DFT results

bare, unpassivated (0001) surface of the α polymorph of Al2O3, surface Al atom (bonded to 3 O, and to N of the adsorbate; 0.3 Å above the adsorbate-free surface's top heavy atom) beside intact adsorbed HNEt2, coverage 0.73 per nm² by HSE06 ΔSCF on r2SCAN+rVV10 geometries -> E_B(Al 2p3/2) − E_B(substrate Al 2p3/2) -0.45 eV